{"compound": "SrY2S3", "space_group": "P-3m1", "system": "started as P-3m1 (form 2)", "method": "PET-OMat-S (machine-learned potential)", "E − E(P-3m1, form 1) [meV atom⁻¹]": -4.980}